Calculated properties

r²SCAN+U shifted to the HSE06 gap gives Ti2VO3(PO4) (space group P1) a calculated E$_{onset}$ − E$_g$ of 0.01 eV, a photon energy hν at the 10 per micron onset of direct absorption of 2.19 eV, a coefficient of direct absorption for 589 nm light of 5.2 per μm and an ideal solar cell efficiency for a 0.5 μm thick absorber with direct absorption only of 21.3 %.
r²SCAN shifted to the HSE06 gap gives BiCeSe$_2$F$_2$ (space group R$\bar{3}$m, No. 166) a calculated E$_{onset}$ − E$_g$ of 1.55 eV, a photon energy hν at the 10 per micron onset of direct absorption of 3.96 eV, a coefficient of direct absorption for 589 nm light of 0.00 per μm and an ideal solar cell efficiency for a 0.5 μm thick absorber with direct absorption only of 1.2 %.
r²SCAN+U shifted to the HSE06 gap predicts that Ni$_2$(SO$_4$)$_3$ (nickel(III) sulfate) (space group R$\bar{3}$, No. 148) has a calculated E$_{onset}$ − E$_g$ of 0.00 eV, a photon energy hν at the 10 per micron onset of direct absorption of 1.05 eV, a coefficient of direct absorption for 589 nm light of 15 per μm and an ideal solar cell efficiency for a 0.5 μm thick absorber with direct absorption only of 31.7 %.
r²SCAN+rVV10 shifted to the HSE06 gap gives C$_7$H$_{10}$I$_2$N$_2$OSe (space group P$\bar{1}$, No. 2) a calculated E$_{onset}$ − E$_g$ of 0.15 eV, a photon energy hν at the 10 per micron onset of direct absorption of 3.37 eV, a coefficient of direct absorption for 589 nm light of 0.00 per μm and an ideal solar cell efficiency for a 0.5 μm thick absorber with direct absorption only of 3.9 %.
r²SCAN shifted to the HSE06 gap gives RbYbZrF$_7$ (rubidium ytterbium zirconium fluoride) (space group Cmcm, No. 63) a calculated E$_{onset}$ − E$_g$ of 0.05 eV, a photon energy hν at the 10 per micron onset of direct absorption of 1.95 eV, a coefficient of direct absorption for 589 nm light of 54 per μm and an ideal solar cell efficiency for a 0.5 μm thick absorber with direct absorption only of 19.9 %.
r²SCAN+rVV10 shifted to the HSE06 gap gives Sr$_2$InAlSe$_5$ (strontium indium aluminum selenide) (space group Cmc2$_1$, No. 36) a calculated E$_{onset}$ − E$_g$ of 0.12 eV, a photon energy hν at the 10 per micron onset of direct absorption of 2.95 eV, a coefficient of direct absorption for 589 nm light of 0.00 per μm and an ideal solar cell efficiency for a 0.5 μm thick absorber with direct absorption only of 16.0 %.
r²SCAN+rVV10 shifted to the HSE06 gap predicts that rhombohedral K2CeI6 (space group R-3) has a calculated E$_{onset}$ − E$_g$ of 0.26 eV, a photon energy hν at the 10 per micron onset of direct absorption of 2.30 eV, a coefficient of direct absorption for 589 nm light of 0.043 per μm and an ideal solar cell efficiency for a 0.5 μm thick absorber with direct absorption only of 15.8 %.
r²SCAN+rVV10 shifted to the HSE06 gap gives K$_3$NaCe$_3$S$_8$ (potassium sodium cerium sulfide) (space group R$\bar{3}$m, No. 166) a calculated E$_{onset}$ − E$_g$ of 0.11 eV, a photon energy hν at the 10 per micron onset of direct absorption of 2.28 eV, a coefficient of direct absorption for 589 nm light of 4.4 per μm and an ideal solar cell efficiency for a 0.5 μm thick absorber with direct absorption only of 20.4 %.
r²SCAN+rVV10 shifted to the HSE06 gap gives C$_{10}$H$_6$N$_4$O$_4$S$_2$ (space group P2$_1$/c, No. 14) a calculated E$_{onset}$ − E$_g$ of 0.00 eV, a photon energy hν at the 10 per micron onset of direct absorption of 2.19 eV, a coefficient of direct absorption for 589 nm light of 2.2 per μm and an ideal solar cell efficiency for a 0.5 μm thick absorber with direct absorption only of 20.4 %.
r²SCAN shifted to the HSE06 gap predicts that FrZnF$_4$ (francium zinc fluoride) (space group I4/mcm, No. 140) has a calculated E$_{onset}$ − E$_g$ of 0.05 eV, a photon energy hν at the 10 per micron onset of direct absorption of 2.03 eV, a coefficient of direct absorption for 589 nm light of 51 per μm and an ideal solar cell efficiency for a 0.5 μm thick absorber with direct absorption only of 23.6 %.
r²SCAN+U shifted to the HSE06 gap predicts that Mg14FeAlO16 (space group Pmmm) has a calculated E$_{onset}$ − E$_g$ of 3.04 eV, a photon energy hν at the 10 per micron onset of direct absorption of 5.94 eV, a coefficient of direct absorption for 589 nm light of 0.011 per μm and an ideal solar cell efficiency for a 0.5 μm thick absorber with direct absorption only of 0.6 %.
r²SCAN+rVV10 shifted to the HSE06 gap predicts that ordered Cs$_{1.5}$Rb$_{0.5}$Te (space group P$\bar{4}$m2, No. 115) has a calculated E$_{onset}$ − E$_g$ of 0.49 eV, a photon energy hν at the 10 per micron onset of direct absorption of 3.47 eV, a coefficient of direct absorption for 589 nm light of 0.00 per μm and an ideal solar cell efficiency for a 0.5 μm thick absorber with direct absorption only of 3.4 %.
r²SCAN+rVV10 shifted to the HSE06 gap gives RhBa$_6$As$_2$Br$_3$ (space group C2/m, No. 12) a calculated E$_{onset}$ − E$_g$ of 0.02 eV, a photon energy hν at the 10 per micron onset of direct absorption of 2.16 eV, a coefficient of direct absorption for 589 nm light of 5.0 per μm and an ideal solar cell efficiency for a 0.5 μm thick absorber with direct absorption only of 22.1 %.
r²SCAN shifted to the HSE06 gap predicts that Ba2Mg2As2O (space group C2/m) has a calculated E$_{onset}$ − E$_g$ of 0.44 eV, a photon energy hν at the 10 per micron onset of direct absorption of 2.71 eV, a coefficient of direct absorption for 589 nm light of 0.19 per μm and an ideal solar cell efficiency for a 0.5 μm thick absorber with direct absorption only of 14.2 %.
r²SCAN+U shifted to the HSE06 gap gives TlNiCo$_3$O$_8$ (thallium nickel cobalt oxide) (space group C2/m, No. 12) a calculated E$_{onset}$ − E$_g$ of 0.33 eV, a photon energy hν at the 10 per micron onset of direct absorption of 1.89 eV, a coefficient of direct absorption for 589 nm light of 17 per μm and an ideal solar cell efficiency for a 0.5 μm thick absorber with direct absorption only of 23.5 %.
r²SCAN shifted to the HSE06 gap gives YMoN$_3$ (yttrium molybdenum nitride) (space group Cmcm, No. 63) a calculated E$_{onset}$ − E$_g$ of 0.43 eV, a photon energy hν at the 10 per micron onset of direct absorption of 2.90 eV, a coefficient of direct absorption for 589 nm light of 2.4 per μm and an ideal solar cell efficiency for a 0.5 μm thick absorber with direct absorption only of 17.8 %.